Calculated properties

At the RPBE//r²SCAN+rVV10 level, the reaction Zn* + 2 F* + CH3OH(g) → Zn vacancy + ZnF(OCH3)(g) + HF(g) at a top Zn atom (originally bonded to 4 F and 1 O) on fluorinated (10-10)-oriented wurtzite ZnO, fluorine areal density 11.9×10¹⁴ cm⁻² (1.34 nm² cell) (remark: r2SCAN+rVV10 missed its lab check on which materials etch; the surface is metastable, as it has a lower form) shows a ΔE_overall per atom removed of 1.79 eV.
According to PBE0-D3(BJ), the gas-phase reaction V(OtBu)4 + NH3 → V(NH2)(OtBu)3 + tBuOH has a magnitude of the imaginary frequency at the transition state of 983 cm⁻¹, a transition-state N-H bond length (bond being broken) of 1.282 Å, a transition-state V-O bond length (bond being broken) of 2.136 Å, a dTS(O-H), forming bond of 1.181 Å and a dTS(V-N), forming bond of 2.077 Å.
At the ωB97M-V//ωB97X-D3(BJ) level, gaseous CoS (name: cobalt monosulfide) (remark: not checked against measurements) shows a vertical ionization energy of 8.38 eV, an adiabatic ionization energy of 8.35 eV and a vertical electron affinity of 1.58 eV.
According to ωB97M-V/SMD//B3LYP-D4, Si nitride Si-N bond cleavage by F⁻ (Si(NHSiH3)2F-NHSiH3 cluster, water as solvent) (3 further explicit waters, etchant at 1 mol/L, an alternative to the lowest path found, associative path) (remark: this method missed its lab check; ωB97M-V's Si-N barriers are far below those from measured etch rates) has an activation free energy at 25 °C (largest rise from the reactants or any earlier minimum) of 80.4 kJ/mol.
At the r²SCAN level, interstitial H in amorphous InGaZnO4 (cooled at 3 K/ps) (Fermi level at the conduction band minimum, against ½H2) (remark: a learned potential made the glass; not checked against measurements) shows a spread (σ) between samples of the formation energy at the lowest-energy site, charge state +1 of 0.13 eV and a s.d. across samples of the lowest-energy-site defect formation energy (charge state -1, hydride-only data for charge state -1) of 0.16 eV.
At the transition-state theory on optB88-vdW//r²SCAN+rVV10 (no better than guessing on published processes) level, the initial uptake of MoCl5 after the inhibitor (dimethylamino)trimethylsilane (100 Pa; a full layer wherever it stays) on bare Mo(110) versus 4H-SiC(0001), with one OH on each top Si atom (precursor at 10 Pa) (remark: r2SCAN+rVV10 missed its lab check on sticking probabilities; first steps on ideal surfaces, not a film's selectivity; this approach missed its lab check on selectivity; uptake on Mo(110) may be too high; uptake on hydroxylated SiC may be too high) shows a log₁₀ of the uptake selectivity ratio, Mo(110) over hydroxylated SiC, at 250 °C of 7.3, a log₁₀ of the uptake selectivity ratio, Mo(110) over hydroxylated SiC, at 400 °C of 7.1 and a log₁₀ of the uptake selectivity ratio, Mo(110) over hydroxylated SiC, at 550 °C of 6.9.
At the PBEsol ΔSCF on r²SCAN+rVV10 geometries level, a surface Al atom (bonded to 6 Ru and 3 Al, and to C and Ru of the adsorbate; level with the adsorbate-free surface's top heavy atom) beside intact adsorbed tricarbonyl(1,3-cyclohexadiene)ruthenium on clean (110)-oriented RuAl surface (coverage 1.00 per nm²) (remark: its lab check passed, but had no case like this; its calibration, in a metal, may not carry over) shows an Al 2p3/2 binding energy (referenced to the Fermi level, calibrated to one measured line) of 72.11 eV.
At the rev-vdW-DF2 level, the reaction Ti(HN(CH3)2)(N(CH3)2)(NH)* → Ti(N(CH3)2)(NH)* + HN(CH3)2* on N/Ti-terminated TiN(100) (remark: this method missed its lab check) shows an energy barrier for the surface reaction from the adsorbed initial state of 0.68 eV.
According to rev-vdW-DF2, CH3C(CH)CHC(CH2)CH2(ads) → CH3C(C)CHC(CH2)CH2(ads) + H(ads) on the Ru(10-15) surface (remark: not checked against measurements) has a reaction energy at infinite separation of the adsorbed species of -0.64 eV.
According to rev-vdW-DF2, H* + SiI* → Si* + HI* on Mo(321) (remark: not checked against measurements) has a reaction energy at infinite separation of the adsorbed species of 0.20 eV.
According to HSE, the hydrogen interstitial neighboring nitrogen replacing oxygen in α-aluminium oxide (space group R-3c, No. 167) (charge +1, spin 1/2, about C1 symmetry, nucleus: H with 1 N at 1.03 Å, part of the defect, 1.03 Å from the atom with the most spin) has a ¹H principal hyperfine coupling constant (smallest in magnitude) of 5.44 MHz, an intermediate-magnitude principal value of the ¹H hyperfine tensor of -48.9 MHz and a largest-magnitude principal value of the ¹H hyperfine tensor of -84.2 MHz.
According to optB88-vdW//rev-vdW-DF2, CCC* + C* formation from the star isomer of C4* on the (111) surface of iridium (star-C4: three bare carbon atoms around a fourth) (remark: the same calculation in rev-vdW-DF2 missed its lab check) has an energy barrier for the surface reaction from the adsorbed initial state of 0.72 eV.
According to HSE, interstitial O in α-AlF3 (space group R-3c) (remark: the guest may have taken a host atom's site) has a nearest-neighbor O-Al distance (charge state -2) of 1.68 Å.
At the B2GP-PLYP-D3(BJ)//ωB97X-D3(BJ) level, gaseous WO(NMe2) (name: (dimethylamido)oxotungsten) (remark: not checked against measurements) shows a vertical electron affinity of 1.05 eV.
According to r²SCAN+rVV10, an isolated W adatom on Pt(111) (remark: this method missed its lab check on barriers; the program warned about an electronic state) has an activation energy for adatom hopping along the easiest direction of 0.420 eV and an E_exch, barrier for swapping with a top-layer atom of 0.967 eV.
At the scalar-relativistic r²SCAN level, a two-atom system of uncharged Mg and Ti in free space (lowest electronic state found, relative to the separate atoms) (remark: not checked against measurements) shows a two-body interaction energy at 0.15 Å separation of 9351.2 eV, a two-body interaction energy at 0.2 Å separation of 5352.1 eV, a two-body interaction energy at 0.25 Å separation of 3359.1 eV, a two-body interaction energy at 0.3 Å separation of 2279.2 eV, a two-body interaction energy at 0.35 Å separation of 1624.6 eV and a two-body interaction energy at 0.4 Å separation of 1142.3 eV.
At the optB88-vdW//rev-vdW-DF2 level, the surface step RhCl(CO)2* + Si* → Rh(CO)2* + SiCl* on the (111) face of rhodium (remark: the same calculation in rev-vdW-DF2 missed its lab check) shows an activation energy Ea (reference: reactants adsorbed separately) of 0.39 eV.
At the r²SCAN ΔSCF on r²SCAN+rVV10 geometries level, an N atom (bonded to 2 C and Si, and to Zr of the surface; one of 2 alike) of intact adsorbed SiMe2(NMe2)2 on hydroxylated (-111) surface of monoclinic ZrO2 with 4.5 bridging OH groups per nm² (coverage 0.75 per nm²) (remark: its lab check passed, but had no case like this; a bond of the surface opens) shows a N 1s BE (vs. E_vac of the adsorbate-free surface, one-point calibration to experiment) of 403.88 eV.
At the optB88-vdW//rev-vdW-DF2 level, the Al(C2H5)Cl2 adsorbate on the Al/Rh-terminated RhAl(110) facet (remark: the same calculation in rev-vdW-DF2 missed its lab check on binding energies) shows a Gibbs adsorption energy within the harmonic approximation at 200 °C and 10 Pa of -0.61 eV, a Gibbs adsorption energy within the harmonic approximation at 300 °C and 10 Pa of -0.35 eV and a Gibbs adsorption energy within the harmonic approximation at 400 °C and 10 Pa of -0.09 eV.
According to ωB97X-D3(BJ), the gas-phase reaction of PtCl2(CO)2 with HN(CH3)2 to form Pt(N(CH3)2)Cl(CO)2 by proton transfer and HCl elimination has a ΔS_rxn at 298 K and 1 bar of -25.9 J/(mol K) and a zero-point energy difference (products minus reactants) of -13.7 kJ/mol.
According to r²SCAN, interstitial H in amorphous In-Ga-Zn oxide (In:Ga:Zn = 2:2:1) (mean over O sites bonded to 1 In + 1 Ga + 2 Zn) (remark: a learned potential made the glass; not checked against measurements) has an E − ⟨E⟩ over O sites at q = +1 of 0.03 eV.
At the rev-vdW-DF2//r²SCAN+rVV10 level, the reaction [C5H7O2]* + MoF6 → F* + [C5H7O2]MoF5* at a full inhibitor layer of acetylacetone (enol) (bound by Hacac → C5H7O2* + ½ H2; 2.7 per nm²) on W (110), bare (1.48 nm² cell) (remark: not checked against measurements; from a constrained structure, not a true saddle; its electronic state is in doubt; the adsorbed precursor is ionized, so this holds only at about one per cell) shows a reaction barrier from the adsorbed state of 1.24 eV.
At the PBEsol Born charges level, the cell's unreacted Si-H bonds (4, held in place) around the step Si-H* + Hf(NEtMe)4 → Si-Hf(NEtMe)3* + HNEtMe on H/Si(111) at 1 ML coverage (one H atop each surface Si) (1.2 nm² cell) (remark: not checked against measurements; the product may have lower forms; rough, from few k-points) shows a post-reaction IR intensity summed over their stretching modes, with the field perpendicular to the surface of 49 km/mol.
At the r²SCAN+rVV10 level, the band of the C-H stretch of CH3 bonded to C (mixed with the C-H stretch of CH2 bonded to C and N; the 2nd highest in wavenumber of 3 such; one mode per cell) at the reacting site after the step Hf(NEtMe)4 → Hf(NEtMe)3* + NEtMe* on β-Si3N4(0001) with no adsorbed species (1.5 nm² cell) (remark: such values missed their lab check in r2SCAN+rVV10; the product may have lower forms) shows a harmonic frequency of 3030 cm⁻¹ and a Morse estimate of the anharmonic vibrational wave number of 2901 cm⁻¹.